r²SCAN predicts that Na2ZnSiO4 (Pc) has an average Bader volume of Na of 8.7 Å³, an average Bader volume of Zn of 11.1 Å³, an average Bader volume of Si of 2.9 Å³ and an average Bader volume of O of 17.1 Å³.